DFT results

PBEsol on rescaled r2SCAN geometries gives a freestanding (100) thin film (t = 1.1 nm) of AuAl$_{2}$ intermetallic (Fm-3m, cubic) (7 atomic layers, both faces Al-terminated, 300 K, current along [001]) (remark: not checked against measurements) a ballistic conductance per unit width of 11.2 G₀/nm, a Sharvin conductance per unit area of 0.791 ×10¹⁵ S/m², a ballistic G/A as a fraction of the bulk value of 1.07 and a σ/σ$_{bulk}$ (same constant τ) of 0.878.

DFT-r2SCAN gives As at the O position in B-Nb$_{2}$O$_{5}$ (C2/c, monoclinic) (on the 8f site with 2 Nb neighbours at a mean 1.94 Å) a r$_{min}$(As–O), charge state q = +7 of 1.78 angstrom and an arsenic displacement from the lattice site in the +7 charge state of 2.06 angstrom.

DFT-PBEsol predicts that the band of the symmetric C-H stretch of CH3 bonded to C (mixed with the antisymmetric C-H stretch of CH3 bonded to N; one mode per cell) at the reacting site before the step O-Hf(NEtMe)(OH)2* + H2O → O-Hf(OH)3* + HNEtMe (earlier: Hf(NEtMe)4 binds at O-H and loses NEtMe as HNEtMe, then H2O replaces the grafted group's NEtMe with OH, releasing HNEtMe (twice)) on α-cristobalite SiO$_{2}$(101) surface with 4.9 single silanol groups per nm² (1.6 nm² cell) (remark: not checked against measurements; rough, from few k-points) has an in-plane infrared intensity I$_{x}$ + I$_{y}$ per cell of 24 km/mol.

r2SCAN+rVV10 gives a 6-layer stack of MoS2 in AbA BcB CaC AbA BcB AbA stacking (sites lettered from the bottom, anions in capitals) (remark: not checked against measurements) an E$_{VBM}$(Γ) − E$_{vac}$ (top side) of -5.507 eV, a contribution of layer 1 from the bottom to the valence band maximum of 0.00 %, a contribution of layer 2 from the bottom to the valence band maximum of 3 %, a contribution of layer 3 from the bottom to the valence band maximum of 13 %, a contribution of layer 4 from the bottom to the valence band maximum of 35 % and a contribution of layer 5 from the bottom to the valence band maximum of 39 %.

DFT-r2SCAN gives an O atom (bonded to 1 In, 1 Ga and 1 Zn; 3.01 Å from the defect) at interstitial H (charge -1; as H on metal; nearest metals Zn at 1.7 Å, Ga at 1.7 Å, Zn at 2.6 Å, Ga at 3.2 Å and In at 3.3 Å) in a-In–Ga–Zn–O with cation ratio In:Ga:Zn = 1:1:2 (remark: such values missed their lab check; a learned potential made the glass; usually not the lowest form at this charge; includes a lasting rearrangement of the glass) a C_Q (e²qQ/h) of ¹⁷O of 4.97 MHz and a η$_{Q}$ of 0.74.

rev-vdW-DF2 predicts that atomic C on the ferromagnetic Ni(111) surface (2.1 C atoms/nm², most stable site) has a vertical offset of C above the highest atoms of the clean substrate of 1.02 angstrom, a shortest d(C–Ni) of 1.76 angstrom, a C Bader charge of -0.46 e and a net change in the slab magnetic moment of -1.9 μB.

r2SCAN with semicore states gives an O atom (bonded to 2 Ga and 1 Zn at 1.84 to 1.96 Å) in a-In–Ga–Zn–O with cation ratio In:Ga:Zn = 1:1:4 (defect-free, quenched sample 5) (remark: such values missed their lab check; a learned potential made the glass) a C_Q (e²qQ/h) of ¹⁷O of 4.65 MHz.

DFT-HSE06 predicts that Ca at the Ga position adjacent to interstitial H in monoclinic Ga$_{2}$O$_{3}$ (in its lowest form at each charge) (remark: not checked against measurements) has a lowest principal value of the force dipole tensor at defect charge q = 0 (positive when it dilates the crystal) of 9.9 eV, a second-largest principal component of the elastic dipole tensor for charge state 0 (positive if the defect expands the lattice) of 16.9 eV and a highest principal component of the elastic dipole tensor, P$_{max}$ (charge state 0, positive for expansion of the host) of 17.6 eV.